Q: What does Boltzmann equation in r2SCAN+U give for V$_3$NbO$_8$ [Cm]?
A: The κ$_C$/(κ$_P$ + κ$_C$) at T = 300 K (r2SCAN+U phonon BTE) is 6.27 % and the mean relative phonon linewidth at 300 K (BTE, r2SCAN+U) is 2.12 %.

Q: What does r2SCAN+rVV10 give for Th$_7$Te$_{12}$ [P-6]?
A: The spectral width of the hyperbolic region is 0.00 eV, the CIE 1976 a,b chroma is 5, the L* value is 67, the a* is -1, the b* component in CIE L*a*b* color space is -4 and the minimum plasma energy over polarizations is 0.79 eV.